Formula, Space group, System, Theory, Remark, Result
aqueous reaction of NH3 with Si(NH2)2(OH)–NHSiH3 (a molecular model of silicon nitride) to cleave the Si–N linkage, -, "microsolvated by 3 extra waters, 1 mol/L etchant, associative route", r2SCAN-D4/SMD//B3LYP-D4, this method missed its lab check, "fourth transition-state free energy with respect to infinitely separated reactants (silicon–nitrogen bond cleavage, 25 °C) 74.9 kJ mol⁻¹; Gibbs free energy of the product complex relative to the separated reactants at 25 °C 4.5 kJ mol⁻¹"
gas-phase dissociative electron attachment e⁻ + InH3(SMe2) → InH2(SMe2)⁻ + H, -, -, r2SCAN-D4//ωB97X-D3(BJ), not checked against measurements, "Eth (thermochemical, 0 K) 2.00 eV"
gas-phase reaction WCl(OH)5 → W(OH)5 + Cl, -, -, a collision-limit estimate on ωB97M-V//PBE0-D3(BJ), not checked against measurements, common logarithm of an upper bound on the high-pressure-limit rate constant in s⁻¹ at 200 °C -12.4; common logarithm of an upper bound on the high-pressure-limit rate constant in s⁻¹ at 300 °C -7.3; common logarithm of an upper bound on the high-pressure-limit rate constant in s⁻¹ at 400 °C -3.7
Sr-doped polar orthorhombic Hf0.5Zr0.5O2 (Pca2₁) with Sr on 3.12% of cation sites and charge-compensating vacancies on 1.56% of O sites, -, "stress-free, one Zr16Hf15SrO63 SQS, homogeneous ferroelectric reversal along the tetragonal-mediated path", DFT-PBEsol, the same calculation in r2SCAN+rVV10 missed its lab check; real films switch at far lower fields, "intrinsic coercive field from the maximum slope of the switching path, forward 10.3 MV/cm; Ec,int from the path's maximum slope, backward direction 8.2 MV/cm"
gaseous Ru(CNMe)⁺, -, "quartet, cation of: (methyl isocyanide)ruthenium", B2GP-PLYP-D3(BJ)//ωB97X-D3(BJ), "the doublet is spin-contaminated, so the true gap may differ much", electronic energy difference E(doublet) − E(quartet) 0.54 eV
orthorhombic germanium selenide, -, "H_i center, chemical potentials referenced to the elemental phases", rev-vdW-DF2 with HSE06 band edges, not checked against measurements, formation energy with the Fermi level at midgap 0.82 eV; favored charge state for the Fermi level at the gap center 1 e
"CoCp(CO)2 adsorbed on Si(100)-(2×1), with one OH and one H on each dimer, and every OH on the same side of the row", -, molecularly adsorbed at 0.85 per nm², r2SCAN+rVV10, -, "closest-contact distance between adsorbate Co and surface H atoms not bonded to each other 2.31 Å; largest Co-C bond length change upon adsorption 0.033 Å; largest C-C bond length change, adsorbed minus free molecule 0.032 Å"
pseudomorphic Au/Ti(0001), -, 3-ML overlayer, r2SCAN+rVV10, the slab's magnetism may be an artefact, "WF 5.25 eV; minimum first-layer–substrate Ti distance 2.77 Å; magnitude of the Hirshfeld spin moment per top-layer atom 0.00 μ_B; d-band centre of the outermost atomic layer, referenced to the Fermi energy -3.57 eV"
Al_ads on Al-terminated D0_22-Al3Nb(103), -, "bulk-terminated, minimum-surface-energy termination", RPBE, the same calculation in r2SCAN missed its lab check on pure metals' adatoms; uses lower magnetic states in which it wasn't relaxed; this ideal face wouldn't be stable in equilibrium, diffusion barrier Em along [010] 0.85 eV; migration barrier perpendicular to [010] 0.86 eV
ditantalum silicide, I4/mcm, Vac_Si center, r2SCAN + transition-state theory with r2SCAN vibrations, this method missed its lab check on diffusion in compounds; a lower path may exist, "lg D of the defect itself, ⊥ c, 300 °C, D in cm² s⁻¹ -61.2"
HfZrO4, Cmmm, Na on Zr's site, r2SCAN with HSE06 band edges + a polaron self-interaction correction, a charge may not be stable; the host's gap may be too narrow; the carriers probably lie mostly on the host's atoms, ε(2-/3-) − Ev 1.05 eV; Ec − ε(2-/3-) 4.25 eV
corundum (alumina), -, "Ir_i center, net charge -1 e", DFT (r2SCAN), -, "net Bader charge of one aluminum atom located 2.9 Å from the centre of the defect 2.52 e; 2-atom average QTAIM charge for the lower-valued of 2 kinds of O site 2.9 Å from the defect centre -1.66 e; partial charge q from Bader analysis of one O atom 2.9 Å away from the defect center, the higher in signed value of 2 types there -1.61 e; 2-atom average QTAIM charge for the lower-valued of 2 kinds of O site 3.0 Å from the defect centre -1.67 e; partial charge q from Bader analysis of one O atom 3.0 Å away from the defect center, the higher in signed value of 2 types there -1.57 e; net Bader charge of one oxygen atom located 3.2 Å from the centre of the defect -1.67 e"